When ZnTe (F4̄3m) is calculated with r2SCAN+rVV10, the frequency of the lowest-lying optic mode at the zone centre is 181 cm-1, the frequency of the highest optical mode at the Γ point (LO–TO splitting included) is 207 cm-1 and the inverse effective dielectric constant (1/ε_∞ − 1/ε_0) is 0.0307.

When Sr₂BiI (R3̄m) is calculated with r2SCAN+rVV10, the frequency of the lowest-lying optic mode at the zone centre is 52 cm-1 and the frequency of the highest optical mode at the Γ point (LO–TO splitting included) is 146 cm-1.